Q: What does DFT-PBEsol give for the (100) face of CsAlCl$_{4}$ (Pnma) (5.8 Å thick film)?
A: The surface energy is 0.05 J/m².

Task: estimate the DFT (LDA) result for the (10$\bar{1}$0) face of hexagonal RhB (11.6 Å thick film).
Answer: density of states within about 0.2 eV of the Fermi level 0.207 states/eV per atom

Q: What does DFT-r2SCAN give for the (10$\bar{1}$0) face of Ta$_{3}$Nb$_{3}$Pt$_{2}$ (R32) (10.5 Å thick film)?
A: The surface energy is 2.67 J/m².

Task: estimate the DFT (LDA) result for In$_{6}$Ga$_{12}$As$_{3}$Bi$_{2}$Sb$_{13}$ (P3) (two widely spaced dopants) (remark: doubtful: it includes the strain energy of another functional's geometry).
Answer: interaction energy of the pair (negative for attraction) -0.036 eV

Task: estimate the DFT-HSE06 result for the (100) face of HfCo$_{2}$Al$_{5}$ (I4/mmm) (3.9 Å thick film).
Answer: work function 4.27 eV

Q: What does DFT-PBEsol give for the (100) surface of VCo3Ni4 (I4/mmm) (3.4 Å film)?
A: The surface energy is 2.79 J/m².

Task: estimate the DFT-r2SCAN result for a neutral O interstitial in Pb4SnS4Se (C2/m) (30-atom cell) (remark: doubtful: the cells may differ in a second way, such as a distortion that only some of them made, so their differences needn't come from the stated change).
Answer: calculated widest gap near the Fermi level 0.441 eV and calculated gap between filled and empty levels 0.441 eV

Q: What does DFT-PBEsol give for the (101) surface of IrNi5Zn4 (P4/mmm) (7.8 Å film)?
A: The work function is 4.42 eV.

Q: What does HSE12s give for the Cd$_{\mathrm{Ca}}$ defect in CaHfNi$_{2}$ (P4/mmm) (25% Cd-doped)?
A: The density of states within about 0.4 eV of the Fermi level is 0.434 states/eV per atom.

Task: estimate the HSE06+D3(BJ) result for a neutral H interstitial in ReMo<sub>3</sub>S<sub>4</sub>Se<sub>4</sub> (Pmm2) (relative to the pure elements, supercell of 24 atoms) (remark: doubtful: it includes the strain energy of another functional's geometry).
Answer: formation energy 1.50 eV

Q: What does DFT-PBEsol give for the (100) face of TiMoVO$_{6}$ (P4$_{2}$nm) (7.0 Å thick film)?
A: The net magnetic moment is 0.02 μB per atom.

Q: What does DFT-r2SCAN give for Sr$_{2}$Ca$_{2}$MgCdP$_{4}$ (Cm)?
A: The volume is 25.0 Å³ per atom.